{"compound": "K2LiGdH6", "space_group": "Fm-3m", "system": "(111) surface", "method": "r2SCAN+rVV10", "ionization potential (IP) [eV]": 4.62}